Formula, Space group, System, Functional, Remark, Result
Ru6AlSi5, Immm, "(011) surface, ending in half a plane of Ru over Si, Ru, Si and Ru", r²SCAN, -, E_vac − EF 4.33 eV
tetragonal zirconium oxide, -, "zirconium-site molybdenum, growth conditions most conducive to defect formation", r2SCAN with HSE06 band edges, -, defect formation energy with EF halfway between the VBM and CBM 0.58 eV
BiRhSe, P213, "selenium vacancy defect, growth conditions most conducive to defect formation", r2SCAN with HSE06 band edges, further charges may be stable, "formation energy (charge +2, Fermi level at VBM) 1.50 eV; formation energy (charge +1, Fermi level at VBM) 1.73 eV; formation energy (charge 0, Fermi level at VBM) 1.96 eV"
perovskite YTiO3, -, "neutral oxygen vacancy defect, lattice site 8d, (x, y, z) = (0.19, 0.56, 0.69), μ_O at the O-rich limit", r2SCAN+U, -, E_form 6.73 eV
YbAu, Pnma, "(100) surface, ending in Au over Yb", r²SCAN, -, γ_surf 0.99 J/m2
La6As5Te, C2/m, "(010) facet, La2AsTe-terminated, with 2 As beneath", r2SCAN+rVV10, -, E_vac − EF 3.01 eV
C10H8CoN2S2, C2/c, "(11-1) facet, terminated by H (out of CoH), with C, N, H (out of CH), C, a half layer of C, H, C (out of CH), C, C4H4S2, CN, H, Co (out of CoH) and CoH beneath", r2SCAN+rVV10, -, occupied surface-state energy referenced to the valence band top 0.33 eV; depth of empty surface states below the conduction band minimum 0.59 eV; tensile surface stress τ averaged over in-plane directions 0.1 N/m
Hf2VFe3, R-3m, "(01-12) facet, terminated by a half layer of VFe, with Hf beneath", r²SCAN, -, tensile surface stress τ averaged over in-plane directions 1.9 N/m
GaAs, -, "Pd migration by the interstitial mechanism, zinc-blende, charge 0", RPA+ on r2SCAN's orbitals, -, Em (3D) 0.08 eV
Hf6FeGa2, P-62m, "(0001) facet, Hf3Fe-terminated, with Hf3Ga2 beneath", r²SCAN, -, E_vac − EF 3.38 eV
MgInGaF6, P312, "(2-1-14) facet, MgInGaF6-terminated, with MgInGaF6 beneath", r²SCAN, -, γ_surf 0.29 J/m2
LuMoO4Br, P-1, "(001) surface, ending in O over Br and Mo, from the bulk band edges", HSE06, -, conduction band minimum below the vacuum level 5.39 eV
Sc5Bi4Te, I4/m, "(100) facet, terminated by a half layer of ScTe, with ScBi beneath", r2SCAN+rVV10, -, "shift of the outer Sc atoms toward the vacuum, relative to the slab midplane -0.34 angstrom; shift of the outer Te atoms toward the vacuum, relative to the slab midplane 0.08 angstrom"
Ba3Al3As5, R-3c, "aluminum-site magnesium, at (0.27, 0, 0.25), Wyckoff 18e, for the growth condition that minimizes the defect's E_f", r2SCAN+rVV10 with HSE06 band edges, -, defect formation energy with EF halfway between the VBM and CBM -0.05 eV
BaSnF4 (barium tin tetrafluoride), P4/nmm, interstitial hydrogen atom, r2SCAN+rVV10 with HSE06 band edges, -, ε(1+/1−) − Ev 2.66 eV; Ec − ε(1+/1−) 1.74 eV
Ca2MgAl2Si3O12, P-1, "(100) surface, ending in 2 O over MgAlO2, from the bulk band edges", r²SCAN, -, conduction band minimum below the vacuum level 1.91 eV